Calculated properties

compound, symmetry, case, theory, result
In2Ga2S3Te, Cm, -, rVV10, volume 27.0 Å³ per atom
trigonal In₂GaP₃, P3m1, "-2.25% (0001) biaxial strain, out-of-plane dimension fixed", LDA, computed electronic band gap 0.67 eV